cubic ZnS(110)/zircon-type HfSiO4(101) | r2SCAN+rVV10 | work of separation W_sep 0.98 J m⁻² | d_min (film–substrate) 2.02 Å | interfacial dipole 1.73 eV